When Ag2AuPd5 [Pbam, orthorhombic] is calculated with r2SCAN+SOC, the DOS near EF (about ±0.4 eV) is 0.828 states/eV per atom. We ran mBEEF on Cd(Ag) in Ag2PdMg4 [R-3m, rhombohedral] (1 in every 8 substituted) and found that its DOS near EF (about ±0.4 eV) is 0.310 states/eV per atom. When InPd2Ca2 [C2/c, monoclinic] is calculated with PET-OMAD-S (machine-learned potential), the mean atomic volume is 22.3 Å³ per atom. We ran DFT-LDA on AlAuSeS [Cm, monoclinic] and found that its formation energy is -0.64 eV/atom. When AlY2 [Pnma, orthorhombic] is calculated with HSE06 hybrid DFT, the calculated band-gap energy is 0.00 eV. We ran r2SCAN meta-GGA on Ge(Al) in Al2FeB2 [P4/mbm, tetragonal] (1 in every 16 substituted) and found that its DOS near EF (about ±0.4 eV) is 0.308 states/eV per atom, its spin polarisation near the Fermi level is -0.33 %, its total spin moment per cell is 3.821 Bohr magnetons and its highest spin magnetic moment among all atomic sites is 0.628 Bohr magnetons. When a (001) slab of MgRb2Cl2Br2 [I4/mmm, tetragonal] (8.4 Å thick) is calculated with HSE06 hybrid DFT, the mean nearest-neighbour distance is 2.831 Å, the vertical distance between the film's topmost and bottommost nuclei is 5.345 Å and the minimum distance between any two atoms is 2.528 Å. We ran rVV10 on Sn2SSe [R3m] and found that its cell parameter a is 4.106 Å and its cell parameter along the c axis is 23.47 Å. We ran r2SCAN+rVV10 on a (110) slab of Al4CuPdSc2 [Amm2, orthorhombic] (8.8 Å thick) and found that its surface energy is 2.14 J/m2. We ran r2SCAN meta-GGA on Cd(Ga) in GaCuPdIr [F-43m, cubic] (1 in every 8 substituted) and found that its DOS near EF (about ±0.4 eV) is 0.468 states/eV per atom. We ran MS1 on SnPbTe2 [P4/mmm, tetragonal] and found that its mean atomic volume is 32.8 Å³ per atom. When Cs3ReO4 [I-42m] is calculated with DFT (PBEsol), the calculated largest gap near EF is 1.822 eV and the calculated energy gap between occupied and unoccupied states is 1.822 eV. When a (001) slab of orthorhombic perovskite GaYO3 (10.5 Å thick) is calculated with DFT (PBEsol), the conduction band minimum below the vacuum level is 3.38 eV. We ran r2SCAN meta-GGA on Ag substituting for Fe (site 2 of 6) in MnFe9CoPt [P4mm] (1 in 18) and found that its DOS near EF (about ±0.4 eV) is 0.595 states/eV per atom, its spin polarisation near the Fermi level is -54.45 % and its highest spin magnetic moment among all atomic sites is 3.438 Bohr magnetons. When Ti(Sc) in a sheet of ScOBr (1 in every 8 substituted) is calculated with HSEsol, the calculated largest gap near EF is 2.667 eV, the calculated energy gap between occupied and unoccupied states is 2.667 eV, the total spin moment per cell is 1 Bohr magnetons and the highest spin magnetic moment among all atomic sites is 0.758 Bohr magnetons. We ran r2SCAN meta-GGA on ZrTiSn [P4/nmm] and found that its formation energy is -0.51 eV/atom. When Cs2MgMnF6 [P4/mmm] is calculated with r2SCAN meta-GGA, the theoretical density is 4.957 g/cc, the mean nearest-neighbour distance is 2.264 Å, the cell parameter a is 6.008 Å, the cell parameter along the c axis is 4.260 Å and the average distance d_avg from Cs to the 12 nearest atoms is 3.007 Å. When a (110) slab of Ni4Ru [I4/m, tetragonal] (4.0 Å thick) is calculated with r2SCAN+rVV10, the surface energy is 3.07 J/m2. We ran TPSSh on AlIn2PSb2 [Pm, monoclinic] and found that its median optical transition energy E_med is 4.001 eV. We ran r2SCAN meta-GGA on Ag(Sn) in chalcopyrite SnCdP2 [I-42d, tetragonal] (1 in every 8 substituted) and found that its cell parameter a is 5.917 Å, its cell parameter along the c axis is 11.54 Å, its average bond length at the dopant site (4 nearest neighbors) is 2.452 Å and its atomic volume change ΔΩ/Ω0 is -1.017 %. When neutral O(i) in Zn2V3N [P4132, cubic] (24-atom simulation cell) is calculated with r2SCAN meta-GGA, the max. displacement of host atoms is 0.358 Å. We ran DFT (PBEsol) on a (101) slab of AlNaPo2 [I4/mcm, tetragonal] (8.0 Å thick) and found that its ionization potential is 4.80 eV. When Hf2ScN3 [P-3m1, trigonal] is calculated with r2SCAN+SOC, the calculated band-gap energy is 0.00 eV. When a (110) film of CV2 (around 7 angstroms thick, outermost vanadium swapped out for chromium) is calculated with r2SCAN meta-GGA (remark: doubtful), the work function φ is 3.68 eV.